Simulation summary

## PbLiN (P4<sub>2</sub>/mmc, #131), at 1.5 GPa
PET-MAD-S 1.6 (machine-learned potential) results
remark: without LO-TO splitting
highest phonon wavenumber at q = 0 (without LO–TO splitting): 761 cm⁻¹

## Zn<sub>2</sub>MgO<sub>3</sub> (P3m1, #156), -1% (0001) biaxial strain
PBEsol results
remark: without LO-TO splitting
highest phonon wavenumber at q = 0 (without LO–TO splitting): 631 cm⁻¹